Computed values

When the reaction CN* → C* + N* on Si-terminated CoSi2(111) precovered with 16.1 Si per nm² (1.12 nm² cell) is calculated with r²SCAN+rVV10//rev-vdW-DF2 (remark: the same calculation in rev-vdW-DF2 missed its lab check on clean surfaces' barriers; the surface itself rearranges; the saddle has no imaginary mode on a rigid slab; the products may have a lower form, or attract), the reverse activation energy relative to the separately adsorbed products is 0.60 eV.

When an As-on-N substitution in monoclinic ordered Sc0.125Al0.875N (Cm) (ordered compound, not a random alloy, Wyckoff site 2a, 4 × Al at d_avg = 1.94 Å) is calculated with HSE06 (remark: a further charge may be stable), the lowest stable charge state is 0.00 e.

We ran HISS on an O dangling bond on a single Si near the SiO2/Si(001) interface (model 2) (3.4 Å into the amorphous SiO2 from interface 2, total charge 0, reaction: O-H + H′2 → O-H′ + HH′) (remark: one path at one site in one model; the same calculation in HSE06 missed its lab check) and found that its ΔE_IS relative to a lone neutral passivated DB and H2 gas is 0.34 eV, its energy of the activated complex (ref. charge-neutral passivated site alone and free H2) is 3.15 eV and its E_FS relative to isolated neutral passivated site + H2(g) is 0.33 eV.

We ran PBEsol on the band of the bend of OH bonded to two Hf (the 2nd highest in wavenumber of 3 such; one mode per cell) at the reacting site after the step O-H* + MoO2Cl2 → O-MoO2Cl* + HCl on hydroxylated (-111)-oriented monoclinic HfO2 surface with 2.3 × 10¹⁴ terminal and 2.3 × 10¹⁴ bridging OH per cm² (1.3 nm² supercell) (remark: such values missed their lab check in r2SCAN+rVV10; the product may have lower forms) and found that its harmonic vibrational frequency is 886 cm-1.

We ran r²SCAN-D4/SMD//B3LYP-D4 with no outer waters on the displacement of one H2O from [Ru(H2O)6]²⁺(aq) by C2H2N3⁻(aq) to form [Ru(C2H2N3)(H2O)5]⁺(aq) (ligand, in any protonation state: 1,2,4-triazole) (remark: the same calculation in ωB97M-V/SMD missed its lab check; the method's mean absolute error on like measurements is 8.8 log units) and found that its log10 of the stability constant at 25 °C is 19.0.

When bond scission of WBr⁺ in vacuum leading to separated W⁺ and Br is calculated with ωB97M-V//ωB97X-D3(BJ) (remark: not checked against measurements; includes a large, rough spin-orbit shift), the dissociation energy at 0 K is 3.35 eV.

We ran r2SCAN on an additional B atom in a-MoN (mean over cells, at the highest saddle of the easiest endless path) (remark: a learned potential made the glass) and found that its distance from B to the nearest host atom is 1.83 Å and its coordination number of B is 6.3.

We ran ωB97M-V//PBE0-D3(BJ) on the gas-phase reaction CoCp(CO)2 → Co(CO)2 + Cp (remark: not checked against measurements; unsure, as CCSD(T) disagrees) and found that its bond dissociation enthalpy, ΔH_298 is 325.6 kJ/mol, its ΔG_rxn at 298 K and 1 bar is 268 kJ/mol, its ΔG_rxn at 500 K and 1 bar is 230 kJ/mol and its ΔG_rxn at 700 K and 1 bar is 191 kJ/mol.

When the etch step (*Si)GeF3 + H2O(g) → *SiH + GeF3(OH)(g) (H2O breaking the last Ge-Si back bond) on H-Si(111) surface with each top Si atom singly terminated (1.15 nm² supercell) is calculated with HSE06-D3(BJ)//r²SCAN+rVV10 (remark: r2SCAN+rVV10 missed its lab check on barriers), the reaction barrier measured from the adsorbed initial state is 2.38 eV, the E_TS (relative to separated reactants) is 2.13 eV, the reverse activation barrier with respect to the adsorbed final state is 1.78 eV and the overall activation energy (maximum energy rise from any state to any later state, desorption included) is 2.38 eV.

When D022 NbAl3 (r2SCAN-optimized geometry) is calculated with r²SCAN + Boltzmann transport with a constant relaxation time (remark: this method missed its lab check on Hall coefficients for a constant mean free path; the mean Hall coefficient's sign depends on the scattering that is assumed), the ordinary Hall effect (OHE) coefficient in a weak a-axis magnetic field at 295 K (negative for electrons) is -68.1 ×10⁻¹⁰ m³/C, the ordinary Hall coefficient R_0 in the low-field limit (T = 295 K, H ∥ c, negative for electrons) is 44.1 ×10⁻¹⁰ m³/C and the 295 K ordinary Hall coeff. (low field, avg. over directions, − for electrons, + for holes) is -30.7 ×10⁻¹⁰ m³/C.

We ran r²SCAN+rVV10 on a cluster of 4 Pd atoms on the bare (0001) surface of α-Al2O3 (lowest-energy flat-lying configuration) (remark: the flat form isn't level) and found that its shortest intracluster Pd–Pd distance is 2.48 angstrom, its shortest adsorbate–O(surface) distance is 2.18 angstrom, its total Bader charge of the cluster is -0.31 e, its cluster-projected net spin moment, Hirshfeld scheme is 0.1 μ_B and its adhesion energy from a single-point free-cluster reference at the supported geometry (positive if bound) is 4.13 eV.

We ran PBEsol ΔSCF on r²SCAN+rVV10 geometries on a C atom (in CO; bonded to O, and to 2 Mo of the surface) of reacted tricarbonyl(1,3-cyclohexadiene)ruthenium (split into C8H8O2Ru (on Mo and O) and CO (on Mo)) on Mo(110), with half a layer of O in threefold hollows (2×1) (coverage 0.89 per nm²) (remark: not checked against measurements; other products may be lower) and found that its core-level C 1s binding-energy shift (relative to C bonded to O and Ru in gaseous Ru(chd)(CO)3, after adding the adsorbate-free surface's work function) is -2.47 eV.